DFT results

MgO (space group Fm-3m), (001) surface, 12.6 Å film
functional: PBEsol
ionization energy: 5.26 eV
measured: MgO (Fm-3m): ionisation energy 6.7 eV (MIES)

α-titanium trichloride, substitutional cadmium on the titanium site, 25% Cd-doped
functional: PBE+D3(BJ)
remark: doubtful
density of states within about 0.4 eV of the Fermi level: 0.515 states/eV per atom
spin polarisation near the Fermi level: 71.86 %

InGa₂Al₃As₆ (space group #6), neutral vacant arsenic site (site 3 of 6), periodic cell with 24 atoms
functional: revPBE+D3(BJ)
remark: doubtful: the moment doesn't fit the electron count, so bands are partly filled on this k-mesh
net spin moment of the cell: 0.532 μB
largest spin moment on one atom: 0.043 μB

LaPd₂Sb₂(100) surface (space group #129), slab thickness = 4.6 Å
functional: PBEsol
surface energy: 0.80 J/m2

rock-salt PbTe (space group Fm-3m), (110) surface, 4.6 Å film
functional: vdW-DF2
remark: doubtful: it includes the strain energy of another functional's geometry
surface energy: 0.19 J/m2

MoW2VS8 (space group Pmm2)
functional: r2SCAN+D3(BJ)
mean distance from Mo to its 6 nearest neighbours: 2.404 Å

Mn₃Ir, (0001) slab, thickness ~8 Å, Al replacing the outermost Mn atoms
functional: vdW-DF-cx
work function: 4.59 eV

Cd₆S₅Se (space group #8)
functional: PBEsol
lattice constant a: 15.34 Å
lattice constant b: 4.159 Å
lattice constant c: 9.887 Å
density: 4.986 g/cm³
mean distance to the nearest neighbour: 2.532 Å
β of the conventional cell: 105.2 °

Nb₄CNS₂(112̄0) surface (space group #164), slab thickness = 8.3 Å
functional: AM05
work function: 3.78 eV

InN (indium nitride), (112̄0) facet, slab thickness = 7.1 Å
functional: PBE
ionization energy: 5.43 eV

Hf₂TiS₆ (space group #2)
functional: rev-vdW-DF2
volume: 21.1 Å³/atom

CaF2-type platinum dialuminide, neutral antisite aluminum on the platinum sublattice, 24-site supercell, μ_Al at the Al-rich limit
functional: PET-OMat-S (machine-learned potential)
formation energy: 0.04 eV

ordered SnS₁.₇₅Se₀.₂₅ (space group #6), nanosheet, 2L
functional: PET-MAD-S 1.6+D3(BJ) (machine-learned potential)
cleavage energy: 0.31 J/m2

PbSbAsO₆(112̄0) surface (space group #149), slab thickness = 10.4 Å
functional: HSE06@PBE
electron affinity: 4.44 eV

SiSSe (space group P3m1), sheet, 2 layers
functional: PBEsol+D3(BJ)
mean electron effective mass: 0.25 m_e

ZrTa₂C₃(101̄0) surface (space group #164), slab thickness = 5.5 Å
functional: PBE
calculated band gap: 0.00 eV